Calculated properties

Formula  Space group  Method  Result  measured
ilmenite-type MnGeO3  R-3  r2SCAN+U  density 5.57 g/cm³; energy above competing phases -11 meV/atom  MnGeO3 (orthopyroxene, Pbca): density = 4.777 g/cm³ (calculated from lattice constants, X-ray diffraction)
ZnFeAl$_4$O$_8$  F-43m  r2SCAN+U  density 4.43 g/cm³; energy above competing phases 2 meV/atom  -
CrTiO2N  Cc  DFT-r2SCAN  density 4.84 g/cm³; energy above competing phases 64 meV/atom; cohesive energy 6.01 eV/atom  -
BaLaVMoO$_6$  F-43m  DFT-r2SCAN  density 6.83 g/cm³; energy above competing phases 82 meV/atom; cohesive energy 6.23 eV/atom; states at Fermi level 0.26 per eV per atom  -